Computed values

1. HgZn2Se3 [#44], (100) face, thickness t = 4.1 Å: PBE+D3(BJ) E_vac − E_CBM 3.71 eV
2. CuPt-ordered InGaP2 [R3m], (11-20) surface, 6.0 Å film: rSCAN E_vac − E_CBM 4.78 eV
3. RbLaO2 [R-3m], (11-20) surface, 7.5 Å film: PBE+D3(BJ) E_vac − E_CBM 1.15 eV
4. MgH4ZnO4 [#10], 2D sheet, number of layers: 2: r²SCAN+D3(BJ) E_vac − E_CBM 0.83 eV
5. HfSSe [#164], 2D sheet, number of layers: 4: PBE+D3(BJ) E_vac − E_CBM 5.10 eV
6. BiSbS3 [#160], 2D sheet, number of layers: 2: PBE+D3(BJ) (remark: doubtful) E_vac − E_CBM 5.19 eV
7. periclase (MgO), (110) face, thickness t = 11.9 Å: DFT (LDA) E_vac − E_CBM 2.85 eV; vs experimental value: MgO (Fm-3m): electron affinity = 1.2 eV
8. alpha-NaS, (10-10) face, thickness t = 4.4 Å: HSE06@PBE E_vac − E_CBM 1.94 eV
9. SnGeS2 [Pmc21], sheet, 4 layers: r²SCAN+rVV10 (remark: doubtful) E_vac − E_CBM 4.71 eV
10. ε-GaTe, 2D sheet, number of layers: 2: PBEsol+D3 (remark: doubtful) E_vac − E_CBM 3.86 eV
11. Sn3PbO4, 2D sheet: DFT-HSE06 (remark: doubtful) E_vac − E_CBM 2.45 eV
12. CuAlI4 [#12], 2D sheet, number of layers: 3: DFT-PBE E_vac − E_CBM 3.93 eV
13. Sn [#194], (0001) face, d_slab = 3.8 Å, hydrogen termination: DFT-PBE E_vac − E_CBM 4.57 eV
14. GeSi5 [#156], (11-20) face, d_slab = 3.9 Å, hydrogen termination: DFT-PBE E_vac − E_CBM 2.98 eV
15. Cs2PtBr6, (110)-oriented film, ~8 Å thick: WC E_vac − E_CBM 4.72 eV
16. orthorhombic tridymite (SiO2) [#20], (110) face, thickness t = 4.4 Å: DFT-PBE E_vac − E_CBM 2.97 eV; vs experimental value: SiO2 (amorphous): electron affinity = 0.9 eV (300 K, approximate)
17. M'-YTaO4 [#13], (010) face, thickness t = 16.3 Å: HSE06@PBE E_vac − E_CBM 2.79 eV
18. KNaH2 [#123], (110) face, thickness t = 15.4 Å: DFT (LDA) E_vac − E_CBM 1.44 eV
19. Ga2GeSiO7 [#8], (010) face, thickness t = 12.2 Å: PBE+D3(BJ) E_vac − E_CBM 5.40 eV
20. zinc-blende AlAs, (110) face, thickness t = 10.1 Å: DFT-PBEsol E_vac − E_CBM 4.66 eV; vs experimental value: AlAs (zincblende, F-43m): electron affinity = 3.5 eV (298 K)
21. Sb4SeTe5, neutral Se on the Te site (SeTe) (site 2 of 3) in a sheet, 20-atom host supercell: DFT-r2SCAN (remark: doubtful) E_vac − E_CBM 4.51 eV
22. alpha-GeTe, (11-20) face, thickness t = 10.6 Å: PBE0@PBE E_vac − E_CBM 3.82 eV; vs experimental value: GeTe (R3m): electron affinity = 4.2 eV (2e+20 carriers per cm³, from Al-Al2O3-GeTe junction, tunnelling)
23. SnSiGe2 [#186], (10-10) face, d_slab = 3.6 Å, hydrogen termination: DFT-PBEsol E_vac − E_CBM 3.63 eV
24. polar orthorhombic ZrO2, (100) face, thickness t = 10.6 Å: HSE06@PBE (remark: doubtful: the cells may differ in a second way, such as a distortion that only some of them made, so their differences needn't come from the stated change) E_vac − E_CBM 2.68 eV; vs experimental value: ZrO2 (phase not stated): electron affinity = 2.07 eV